Computed values

HSE06 gives K2NaH2IO6·4H2O (P-1) a calculated band gap of 4.76 eV.